DFT (r2SCAN) predicts that a substitutional Mn impurity at the Ti site (site 1 of 3) in Ti$_{5}$Si in Cmmm, orthorhombic (substitution level 1/30) has a near-Fermi-level density of states (DOS, window half-width ≈ 0.4 eV) of 1.209 states/eV per atom.

revTPSS gives PdTe$_{2}$ (palladium ditelluride) in P-3m1, trigonal a near-Fermi-level density of states (DOS, window half-width ≈ 0.4 eV) of 0.485 states/eV per atom.

DFT (r2SCAN) gives P substituting for C in Cs2MnFeC6N6 in I4/mmm (1 in 12) a near-Fermi-level density of states (DOS, window half-width ≈ 0.4 eV) of 0.081 states/eV per atom, a spin polarization near E$_{F}$ of -39.39 %, a total magnetic moment per cell of 1 μ_B and a maximum spin magnetic moment on a single atom of 0.954 μ_B.

DFT-PBEsol gives a neutral La vacancy defect (next to 1 Ge, 2 S and 3 Te) in La$_{6}$Ge$_{2}$Te$_{3}$S in P-1, triclinic (supercell of 36 atoms) a near-Fermi-level density of states (DOS, window half-width ≈ 0.4 eV) of 0.347 states/eV per atom.

DFT (LDA) gives Bi substituting for Ge (next to 2 Ge and 2 Si) in Sn2SiGe3 in Pmm2 (1 in 12) a near-Fermi-level density of states (DOS, window half-width ≈ 0.4 eV) of 0.207 states/eV per atom.

DFT (r2SCAN) gives a substitutional S impurity at the P site (8-fold site) in Zr$_{3}$Pd$_{4}$P$_{4}$ in Immm, orthorhombic (substitution level 1/12) a near-Fermi-level density of states (DOS, window half-width ≈ 0.4 eV) of 0.373 states/eV per atom.

AM05 predicts that SnGe$_{2}$ in Cm, monoclinic (remark: doubtful: the average over energy may be far from the value at the Fermi level itself, and can even change the other way) has a near-Fermi-level density of states (DOS, window half-width ≈ 0.4 eV) of 0.126 states/eV per atom.

r²SCAN+rVV10 gives Hf$_{3}$FeN in Cmcm, orthorhombic a near-Fermi-level density of states (DOS, window half-width ≈ 0.4 eV) of 0.562 states/eV per atom.